When the (101) tetragonal RhCo2Ni2Al5 surface (P4/mmm, no. 123) (8.4 Å film) is calculated with GGA-PBEsol, the workfunction is 4.25 eV.

When a thin film exposing the (001) face of Mn4GeS8 (about 14 Å thick (on the ordered crystal's own axes), with O for the outermost S) is calculated with GGA-PBEsol, the workfunction is 4.57 eV.

We ran LDA on the (100) orthorhombic Sc2Co2Si surface (Immm, no. 71) (5.6 Å film) and found that its workfunction is 3.85 eV.

When the (100) surface of Sr2PtZn (P21/m) (5.8 Å film) is calculated with HSE06, the workfunction is 2.96 eV.